* M-type lutetium tantalate, biaxially strained by +1% in the (001) plane, cell otherwise fixed: SOGGA11 (remark: doubtful) electron effective mass 1.60 m_0
* ZnLiNaO2 (space group P3m1), ε_[0001] = -2.4%, uniaxial: TASK electron effective mass 0.38 m_0
* PdLi2S2 (space group Cmc21): vdW-DF3-opt1 electron effective mass 0.64 m_0
* ilmenite-type magnesium metagermanate, ε_[0001] = -0.5%, uniaxial: r2SCAN meta-GGA electron effective mass 0.36 m_0